DFT results

According to DFT (r2SCAN), nickel at the Σ9 (114)[1-10] symmetric tilt grain boundary in bcc molybdenum (1 solute atom per 0.84 nm²) (remark: not checked against measurements) has a solute energy at the most stable free-surface site on either side of the fracture, relative to substitutional solution in bulk Mo (negative = segregates) of -1.52 eV.